First-principles data

We ran DFT (PBEsol) on Ge3Si3N8 [C2] (+4.5% biaxial strain in the (100) plane) (remark: doubtful) and found that its direction-averaged hole mass m_h (harmonic mean) is 1.397 m_e.
We ran mBJ on AlZnGaO4 [R3m] (on the lattice of ScZnAlO4) and found that its computed band gap is 3.2 eV.
When NiAs-type SnPt [P63/mmc] (-3% uniaxial strain along [11-20]) is calculated with optB88-vdW (remark: without LO-TO splitting), the maximum zone-center phonon frequency (no LO-TO splitting) is 169 1/cm.
We ran PET-OMat-S (machine-learned potential) on AlInN2 [P3m1] (+2% uniaxial strain along [0001]) (remark: without LO-TO splitting) and found that its maximum zone-center phonon frequency (no LO-TO splitting) is 673 1/cm.
When CdRuPBi [R3m] is calculated with DFT (PBE), the ρ_calc is 8.525 g/cm³, the average nearest-neighbor distance is 2.648 angstrom, the a-axis length is 3.556 angstrom, the lattice constant c is 24.20 angstrom and the mean distance between the Bi site and its first-shell neighbors is 3.174 angstrom.
We ran SevenNet-0 (machine-learned potential) on ZnMgSe2 [Cm] and found that its softest optical mode frequency at q = 0 (negative if unstable) is 56.45 1/cm.
We ran DFT (PBE) on AlCuNiTi [P4mm] (+2.4% biaxial strain in the (001) plane, other dimensions held) and found that its average nearest-neighbor distance is 2.583 angstrom, its shortest center-to-vertex distance in the Al coordination polyhedron is 2.543 angstrom and its longest Al–neighbour distance in the first coordination sphere is 2.610 angstrom.
When ZnMgO2 [R-3m] is calculated with r2SCAN+D4 (remark: doubtful: it includes the strain energy of another functional's geometry), the E_form is -2.3 eV per atom.
We ran DFT (PBE) on cubic ZrBaO3 [Pm-3m] (remark: doubtful) and found that its direction-averaged hole mass m_h (harmonic mean) is 1.253 m_e.
When Cr3Si-type AlNb3 is calculated with revPBE, the N(E) within ~0.2 eV of E_F is 1.578 states/eV per atom.
We ran DFT (PBEsol) on Fe2LuLaO6 [R32] and found that its V/N is 11 Å3/atom.
We ran r2SCAN+D3(BJ) on Bi4SeTe5 [Cm] (at 4 GPa) and found that its a-axis length is 15.16 angstrom, its unit cell dimension b is 4.187 angstrom, its ρ_calc is 8.599 g/cm³, its average nearest-neighbor distance is 2.905 angstrom and its mean distance between the Bi site and its first-shell neighbors is 3.128 angstrom.
We ran DFT (PBEsol) on GaTlPAs [Pmm2] (+1.5% biaxial strain in the (001) plane) and found that its energy relative to the unstrained structure is 2.841 meV/atom and its direction-averaged in-plane stress σ_ip (positive for tension) is 1.261 GPa.
We ran PBE+D3 on tetragonal AgI (-1.5% biaxial strain in the (001) plane) and found that its softest optical mode frequency at q = 0 (negative if unstable) is 22.61 1/cm.
We ran PBE0@PBE on δ-H3AlO3 (+1% biaxial strain in the (001) plane) and found that its computed band gap is 8.2 eV.
We ran rev-vdW-DF2 on MoCrO6 [Amm2] and found that its computed band gap is 1.4 eV.
We ran PBE+D3(BJ) on ZrSSe [P-3m1] (remark: doubtful) and found that its lattice constant c is 11.77 angstrom.
We ran DFT (PBEsol) on KLiTa2O6 [R3] (+3% uniaxial strain along [0001]) and found that its avg. transverse strain ε_T is -0.502 %.
When PbCsCl3 [R3m] (+1% biaxial strain in the (0001) plane) is calculated with DFT (PBEsol), the energy relative to the unstrained structure is 0.427 meV/atom and the direction-averaged in-plane stress σ_ip (positive for tension) is 0.205 GPa.
We ran DFT-LDA on VW2HfN2 [P4mm] (at 4 GPa) and found that its N(E) within ~0.2 eV of E_F is 0.422 states/eV per atom.
When ZrW3Se8 [Pmm2] (-0.5% uniaxial strain along [001]) is calculated with GFN1-xTB (tight binding), the N(E) within ~0.4 eV of E_F is 0.314 states/eV per atom, the energy relative to the unstrained structure is 0.197 meV/atom and the longitudinal stress in uniaxial tension (+) or compression (−) is -0.608 GPa.
When VSnS4 [P-3m1] is calculated with DFT-LDA (remark: doubtful), the N(E) within ~0.2 eV of E_F is 0.314 states/eV per atom and the spin polarisation near the Fermi level is 82.52 %.
When Al2NP [P-6m2] is calculated with DFT-LDA (remark: doubtful), the direction-averaged hole mass m_h (harmonic mean) is 1.152 m_e.
We ran DFT (PBEsol) on AlInP2 [P-4m2] (+2.4% uniaxial strain along [001], other dimensions held) and found that its softest optical mode frequency at q = 0 (negative if unstable) is 99.29 1/cm and its mean electronic dielectric constant ε_∞ is 9.698.